First-principles data

[GGA-PBEsol] Cs2LiGaCl6 in Fm-3m: density ρ = 3.656 g cm⁻³, avg. NN distance rNN = 2.645 Å, a-axis length = 10.03 Å, mean distance d_avg of the 6 nearest atoms from the Li site = 2.624 Å
[LDA] SnSi2CGe2 in Cm, No. 8, sheared by +3.38% between the [001] and [010] axes: electronic DOS in a window of about ±0.2 eV centered on the Fermi energy = 0.162 states/eV per atom, strain-induced change in total energy = 4.930 meV/atom, τ_shear = 2.548 GPa
[GGA-PBE] wurtzite BeSe: ΔHf = -0.79 eV per atom
[GGA-PBE] Eu3BaO4 in Pm-3m, No. 221: ΔHf = -2.65 eV per atom